Computed values

Formula  System  Functional  Remark  Bader charge on the reacting C in the TS [e]  Bader charge on the reacting F in the TS [e]
4H-SiC(000-1) surface with each topmost C atom terminated by one H atom  etch step (*Si)3CH + HF(g) → (*Si)3CF + H2(g) (HF replacing H), 0.98 nm² cell  r²SCAN+rVV10  on the hexagonally stacked one of this polytype's two terraces; charges from the smooth valence density  -1.83  -0.69